Simulation summary

DFT (PBEsol) gives a superlattice of alternating (110) layers of rock-salt MgO and CaO (period of 1 + 1 cation planes, relaxed to zero stress, P4/mmm symmetry, axes apc ≤ bpc) (remark: the same calculation in r2SCAN+rVV10 missed its lab check) a soft-mode frequency along a of 138 cm-1, a soft-mode frequency along b of 138 cm-1, a soft-mode frequency along c of 123 cm-1, a soft-mode share of the ionic permittivity along a of 0.92, a soft-mode share of the ionic permittivity along b of 0.92 and a soft-mode share of the ionic permittivity along c of 0.95. DFT (PBEsol) gives Ruddlesden-Popper Sr3Ti2O7 (stress-free, space group I4/mmm, the ideal Ruddlesden-Popper cell's axes a ≤ b) (remark: the same calculation in r2SCAN+rVV10 missed its lab check) a soft-mode frequency along a of 87 cm-1, a soft-mode frequency along b of 87 cm-1, a soft-mode frequency along c of 190 cm-1, a soft-mode share of the ionic permittivity along a of 0.30, a soft-mode share of the ionic permittivity along b of 0.30 and a soft-mode share of the ionic permittivity along c of 0.34. DFT (PBEsol) predicts that perovskite SrTiO3:Ga,F (1 Ga_Ti + 1 F_O per 4 f.u.) (Pm-symmetry configuration, lowest in energy of those found, stress σ = 0, pseudocubic directions with c ≥ b ≥ a) (remark: the same calculation in r2SCAN+rVV10 missed its lab check; the cell is polar, so this may be a frozen ferroelectric's response; omits the quantum motion that keeps real SrTiO3 non-polar) has a soft-mode frequency along a of 125 cm-1, a soft-mode frequency along b of 124 cm-1, a soft-mode frequency along c of 119 cm-1, a soft-mode share of the ionic permittivity along a of 0.57, a soft-mode share of the ionic permittivity along b of 0.49 and a soft-mode share of the ionic permittivity along c of 0.43. r2SCAN+rVV10 gives Sc-doped anatase TiO2 with 1 Sc on the Ti sublattice and 1 H at interstitial sites per 8 f.u. (stress-free Cm phase, most stable arrangement tested, ideal anatase frame with a ≤ b) (remark: this method missed its lab check) a soft-mode frequency along a of 155 cm-1, a soft-mode frequency along b of 69 cm-1, a soft-mode frequency along c of 353 cm-1, a soft-mode share of the ionic permittivity along a of 0.15, a soft-mode share of the ionic permittivity along b of 0.13 and a soft-mode share of the ionic permittivity along c of 0.58. r2SCAN+rVV10 gives perovskite SrTiO3 with 2 In for Ti and 1 O vacancy in 8 formula units (lowest arrangement found, stress-free, space group P1, pseudocubic axes a ≤ b ≤ c) (remark: this method missed its lab check; the cell is polar, so this may be a frozen ferroelectric's response; omits the quantum motion that keeps real SrTiO3 non-polar) a soft-mode frequency along a of 82 cm-1, a soft-mode frequency along b of 50 cm-1, a soft-mode frequency along c of 50 cm-1, a soft-mode share of the ionic permittivity along a of 0.28, a soft-mode share of the ionic permittivity along b of 0.19 and a soft-mode share of the ionic permittivity along c of 0.11. DFT (PBEsol) gives the rutile modification of TiO2 ((001) film strained 25% of the way to the lattice of SnO2, space group I212121, the ideal rutile cell's axes a ≤ b) (remark: the same calculation in r2SCAN+rVV10 missed its lab check; its symmetry isn't settled; r2SCAN+rVV10 missed a lab check of how strain shifts anatase's soft mode; undoped rutile TiO2 comes out much too soft) a soft-mode frequency along a of 97 cm-1, a soft-mode frequency along b of 97 cm-1, a soft-mode frequency along c of 92 cm-1, a soft-mode share of the ionic permittivity along a of 0.17, a soft-mode share of the ionic permittivity along b of 0.17 and a soft-mode share of the ionic permittivity along c of 0.98. r2SCAN+rVV10 predicts that rutile TiO2 with 1 Si for Ti in 8 formula units ((110) film clamped to the lattice of SnO2, space group P1, the ideal rutile cell's axes a ≤ b) (remark: this method missed its lab check; for one orientation of the dopants; the cell is polar, so this may be a frozen ferroelectric's response; r2SCAN+rVV10 missed a lab check of how strain shifts anatase's soft mode; undoped rutile TiO2 comes out much too soft) has a soft-mode frequency along a of 76 cm-1, a soft-mode frequency along b of 108 cm-1, a soft-mode frequency along c of 76 cm-1, a soft-mode share of the ionic permittivity along a of 0.19, a soft-mode share of the ionic permittivity along b of 0.11 and a soft-mode share of the ionic permittivity along c of 0.24. DFT (LDA) predicts that anatase-type TiO2 containing 1 oxygen vacancy and 2 Ti-site Al for every 8 formula units (lowest arrangement found, (001) film at +2% biaxial strain, space group P-1, the ideal anatase cell's axes a ≤ b) (remark: the same calculation in r2SCAN+rVV10 missed its lab check; r2SCAN+rVV10 missed a lab check of how strain shifts anatase's soft mode) has a soft-mode frequency along a of 378 cm-1, a soft-mode frequency along b of 60 cm-1, a soft-mode frequency along c of 60 cm-1, a soft-mode share of the ionic permittivity along a of 0.14, a soft-mode share of the ionic permittivity along b of 0.32 and a soft-mode share of the ionic permittivity along c of 0.25. r2SCAN+rVV10 predicts that rutile TiO2 ((001) film at +0.5% biaxial strain, space group I212121, the ideal rutile cell's axes a ≤ b) (remark: this method missed its lab check; its symmetry isn't settled; r2SCAN+rVV10 missed a lab check of how strain shifts anatase's soft mode; undoped rutile TiO2 comes out much too soft) has a soft-mode frequency along a of 103 cm-1, a soft-mode frequency along b of 103 cm-1, a soft-mode frequency along c of 100 cm-1, a soft-mode share of the ionic permittivity along a of 0.50, a soft-mode share of the ionic permittivity along b of 0.50 and a soft-mode share of the ionic permittivity along c of 1. DFT (LDA) predicts that anatase TiO2 with 1 Mg for Ti and 2 F for O in 8 formula units (lowest arrangement found, stress-free, space group Cm, the ideal anatase cell's axes a ≤ b) (remark: the same calculation in r2SCAN+rVV10 missed its lab check) has a soft-mode frequency along a of 152 cm-1, a soft-mode frequency along b of 257 cm-1, a soft-mode frequency along c of 302 cm-1, a soft-mode share of the ionic permittivity along a of 0.19, a soft-mode share of the ionic permittivity along b of 0.45 and a soft-mode share of the ionic permittivity along c of 0.12. DFT (PBEsol) predicts that a coherent, periodic (111) multilayer of perovskite-phase SrTiO3 and SrZrO3 (2 and 2 cation planes in turn, stress-free, space group Pc, pseudocubic axes a ≤ b ≤ c) (remark: the same calculation in r2SCAN+rVV10 missed its lab check; omits the quantum motion that keeps real SrTiO3 non-polar) has a soft-mode frequency along a of 87 cm-1, a soft-mode frequency along b of 68 cm-1, a soft-mode frequency along c of 68 cm-1, a soft-mode share of the ionic permittivity along a of 0.28, a soft-mode share of the ionic permittivity along b of 0.43 and a soft-mode share of the ionic permittivity along c of 0.43. DFT (PBEsol) predicts that anatase TiO2 with 1 B for Ti and 1 F for O in 8 formula units (lowest arrangement found, stress-free, space group P1, the ideal anatase cell's axes a ≤ b) (remark: the same calculation in r2SCAN+rVV10 missed its lab check; the cell is polar, so this may be a frozen ferroelectric's response) has a soft-mode frequency along a of 89 cm-1, a soft-mode frequency along b of 224 cm-1, a soft-mode frequency along c of 391 cm-1, a soft-mode share of the ionic permittivity along a of 0.12, a soft-mode share of the ionic permittivity along b of 0.16 and a soft-mode share of the ionic permittivity along c of 0.10. DFT (LDA) predicts that the anatase polymorph of GeO2 (space group I41/amd, zero stress, ideal anatase axes with a ≤ b) (remark: the same calculation in r2SCAN+rVV10 missed its lab check) has a soft-mode frequency along a of 312 cm-1, a soft-mode frequency along b of 312 cm-1, a soft-mode frequency along c of 516 cm-1, a soft-mode share of the ionic permittivity along a of 0.68, a soft-mode share of the ionic permittivity along b of 0.68 and a soft-mode share of the ionic permittivity along c of 1. r2SCAN+rVV10 predicts that Sr3Ti2O7 in the Ruddlesden-Popper structure ((001) film clamped to the lattice of SrVO3, space group Ccce, the ideal Ruddlesden-Popper cell's axes a ≤ b) (remark: this method missed its lab check; r2SCAN+rVV10 missed a lab check of how strain shifts anatase's soft mode) has a soft-mode frequency along a of 167 cm-1, a soft-mode frequency along b of 167 cm-1, a soft-mode frequency along c of 200 cm-1, a soft-mode share of the ionic permittivity along a of 0.23, a soft-mode share of the ionic permittivity along b of 0.23 and a soft-mode share of the ionic permittivity along c of 0.39. DFT (PBEsol) predicts that anatase-type TiO2 containing 1 oxygen vacancy and 2 Ti-site B for every 8 formula units (most favorable arrangement found, P1 symmetry, no external stress, a ≤ b in the ideal anatase frame) (remark: the same calculation in r2SCAN+rVV10 missed its lab check; the anatase cell is probably only metastable; the cell is polar, so this may be a frozen ferroelectric's response) has a soft-mode frequency along a of 104 cm-1, a soft-mode frequency along b of 240 cm-1, a soft-mode frequency along c of 431 cm-1, a soft-mode share of the ionic permittivity along a of 0.25, a soft-mode share of the ionic permittivity along b of 0.10 and a soft-mode share of the ionic permittivity along c of 0.17. DFT (PBEsol) gives a superlattice of alternating rutile TiO2 and ZrO2 layers in the (001) orientation (1 and 1 cation planes in turn, stress-free, space group Cmc21, the ideal rutile cell's axes a ≤ b) (remark: the same calculation in r2SCAN+rVV10 missed its lab check; the cell is polar, so this may be a frozen ferroelectric's response; undoped rutile TiO2 comes out much too soft) a soft-mode frequency along a of 177 cm-1, a soft-mode frequency along b of 177 cm-1, a soft-mode frequency along c of 61 cm-1, a soft-mode share of the ionic permittivity along a of 0.35, a soft-mode share of the ionic permittivity along b of 0.35 and a soft-mode share of the ionic permittivity along c of 0.22.